bulk InF3 [R-3c], etch reaction InF3(s) + THF(g) → InF3(THF)(g) by r²SCAN+rVV10 -> total reaction energy per atom removed 2.26 eV
SnF4(001), reaction Sn* + 4 F* + 2 THF(g) → Sn vacancy + SnF4(THF)2(g) at a top Sn atom (originally bonded to 6 F), 1.65 nm² cell by rev-vdW-DF2//r²SCAN+rVV10 (remark: not checked against measurements) -> total reaction energy per atom removed 1.44 eV
GaF3(01-12) with one added GaF3 unit, reaction Ga* + 3 F* + 2 Ga(NMe2)3(g) → 3 GaF(NMe2)2(g) at the added Ga atom (originally bonded to 6 F), 2.01 nm² cell by HSE06-D3(BJ)//r²SCAN+rVV10 (remark: r2SCAN+rVV10 missed its lab check on which materials etch) -> total reaction energy per atom removed 1.79 eV
CuCl(110) slab, reaction Cu* + Cl* + SMe2(g) → Cu vacancy + CuCl(SMe2)(g) at a top Cu atom (originally bonded to 3 Cl), 1.60 nm² cell by r²SCAN+rVV10 (remark: not checked against measurements; the whole slab distorted, so it may not be the real surface) -> total reaction energy per atom removed 0.90 eV
sixfold-coordinated site on the α-AlF3 (01-12) surface, reaction Al* + 3 F* + 2 NH3(g) → Al vacancy + AlF(NH2)2(g) + 2 HF(g) at a top Al atom (originally bonded to 6 F), 1.92 nm² cell by RPBE//r²SCAN+rVV10 (remark: r2SCAN+rVV10 missed its lab check on which materials etch) -> total reaction energy per atom removed 5.18 eV
β-ZrF4(100) with one ZrF4 adunit, reaction Zr* + 4 F* + 4 HBr(g) → ZrBr4(g) + 4 HF(g) at the added Zr atom (originally bonded to 6 F), 1.54 nm² cell by RPBE//r²SCAN+rVV10 (remark: r2SCAN+rVV10 missed its lab check on which materials etch) -> total reaction energy per atom removed 0.73 eV
CuBr(110) slab, reaction Cu* + Br* + CO(g) → Cu vacancy + CuBr(CO)(g) at a top Cu atom (originally bonded to 3 Br), 1.78 nm² cell by r²SCAN+rVV10 (remark: not checked against measurements; the whole slab distorted, so it may not be the real surface) -> total reaction energy per atom removed 0.65 eV
fluorine-terminated m-HfO2(-111) with a F surface density of 18.3 nm⁻², reaction Hf* + 4 F* + 4 SiCl4(g) → Hf vacancy + HfCl4(g) + 4 SiFCl3(g) at a top Hf atom (originally bonded to 6 F; already out on the surface, 6.3 Å from its lattice site), in a rebuilt form of the surface, 1.31 nm² cell by rev-vdW-DF2//r²SCAN+rVV10 (remark: r2SCAN+rVV10 missed its lab check on which materials etch; the surface has many rebuilt forms, and lower ones may exist; the surface is metastable, as it has a lower form) -> total reaction energy per atom removed 0.94 eV
bulk solid phase of ZnF2 [P42/mnm], etch reaction ZnF2(s) + H2O(g) → ZnF(OH)(g) + HF(g) by RPBE//r²SCAN+rVV10 (remark: only r2SCAN+rVV10 has a lab check's verdict) -> total reaction energy per atom removed 1.56 eV
a-HfOF2, reaction Hf* + 4 F* + SiI4(g) → Hf vacancy + HfF3I(g) + SiFI3(g) at a top Hf atom (originally bonded to 6 F), 1.39 nm² cell by HSE06-D3(BJ)//r²SCAN+rVV10 (remark: r2SCAN+rVV10 missed its lab check on which materials etch; one site of one small amorphous model) -> total reaction energy per atom removed 2.39 eV
bulk solid phase of Ga2O3 [C2/m], etch reaction 1/2 Ga2O3(s) + 3 CH3SH(g) → Ga(SCH3)3(g) + 1.5 H2O(g) by HSE06-D3(BJ)//r²SCAN+rVV10 (remark: only r2SCAN+rVV10 has a lab check's verdict) -> total reaction energy per atom removed 0.54 eV
bulk MnCl2 [R-3m], etch reaction MnCl2(s) + 2 C2H6(g) → Mn(C2H5)2(g) + 2 HCl(g) by HSE06-D3(BJ)//r²SCAN+rVV10 (remark: only r2SCAN+rVV10 has a lab check's verdict) -> total reaction energy per atom removed 7.05 eV
LaCl3(10-10) slab, reaction La* + 3 Cl* + Hacnac(g) → La vacancy + LaCl2(acnac)(g) + HCl(g) (acnac = 4-iminopent-2-en-2-olate) at a top La atom (originally bonded to 8 Cl), 1.96 nm² cell by ωB97M-V//r²SCAN+rVV10 (remark: r2SCAN+rVV10 missed its lab check on which materials etch) -> total reaction energy per atom removed 5.09 eV
β-ZrF4(100) with one added ZrF4 unit, reaction Zr* + 4 F* + 3 NH3(g) → ZrF(NH2)3(g) + 3 HF(g) at the added Zr atom (originally bonded to 6 F), 1.54 nm² cell by HSE06-D3(BJ)//r²SCAN+rVV10 (remark: r2SCAN+rVV10 missed its lab check on which materials etch) -> total reaction energy per atom removed 5.27 eV
fluorinated rutile SnO2(110), with 9.3 F per nm², reaction Sn* + 4 F* + 2 HNMe2(g) → Sn vacancy + SnF2(NMe2)2(g) + 2 HF(g) at a top Sn atom (originally bonded to 5 O and 1 F), 1.29 nm² cell by ωB97M-V//r²SCAN+rVV10 (remark: r2SCAN+rVV10 missed its lab check on which materials etch; sensitive to the slab's thickness) -> total reaction energy per atom removed 6.72 eV
CuCl2(001) slab, reaction Cu* + 2 Cl* + Htfac(g) → Cu vacancy + CuCl(tfac)(g) + HCl(g) (tfac = trifluoroacetylacetonate) at a top Cu atom (originally bonded to 4 Cl), 1.67 nm² cell by HSE06-D3(BJ)//r²SCAN+rVV10 (remark: r2SCAN+rVV10 missed its lab check on which materials etch; a lower magnetic state may exist; its electronic state is in doubt) -> total reaction energy per atom removed 3.35 eV
BaF2(111) slab, reaction Ba* + 2 F* + 2 CH4(g) → Ba vacancy + Ba(CH3)2(g) + 2 HF(g) at a top Ba atom (originally bonded to 7 F), 1.48 nm² cell by r²SCAN+rVV10 (remark: this method missed its lab check on which materials etch) -> total reaction energy per atom removed 11.81 eV
bulk solid phase of LaF3 [P-3c1], etch reaction LaF3(s) + 3 Hdmae(g) → La(dmae)3(g) + 3 HF(g) (dmae = 2-dimethylaminoethoxide) by r²SCAN+rVV10 -> total reaction energy per atom removed 5.14 eV
bulk solid phase of MgO [Fm-3m], etch reaction MgO(s) + 2 HCl(g) + 2 CH3CN(g) → MgCl2(CH3CN)2(g) + H2O(g) by rev-vdW-DF2//r²SCAN+rVV10 (remark: only r2SCAN+rVV10 has a lab check's verdict) -> total reaction energy per atom removed -0.49 eV
fivefold site on the (100) surface of ScF3, reaction Sc* + 3 F* + 2 N2H4(g) → Sc vacancy + ScF3(N2H4)2(g) at a top Sc atom (originally bonded to 5 F), 1.62 nm² cell by RPBE//r²SCAN+rVV10 (remark: not checked against measurements; includes a rearrangement of the surface; the vacancy's form may be peculiar to r2SCAN+rVV10) -> total reaction energy per atom removed 2.68 eV
fluorinated Y2O3(111) surface of the bixbyite phase at a F coverage of 3.1 nm⁻², reaction Y* + 3 F* + PMe3(g) → Y vacancy + YF3(PMe3)(g) at a top Y atom (originally bonded to 3 O and 3 F), 1.94 nm² cell by ωB97M-V//r²SCAN+rVV10 (remark: not checked against measurements) -> total reaction energy per atom removed 7.84 eV